{"formula": "shorted parallel-plate capacitor made of (0001)-oriented WZ GaN and (111)-oriented, nitrogen-terminated VN electrodes", "case": "8 cation planes thick, rock-salt VN strained to fit the film, abrupt single-domain model, at the interface that the polarization points away from", "xc": "r²SCAN+rVV10", "remark": "not checked against measurements; an electrode reconstructed", "density of atomic contacts across the interface between film-side Ga and electrode-side V [per nm²]": 14.7, "minimum d(Ga–V) across the interface (film Ga, electrode V) [Å]": 2.86, "average contact length d_avg from gallium in the film to vanadium in the electrode [Å]": 3.04}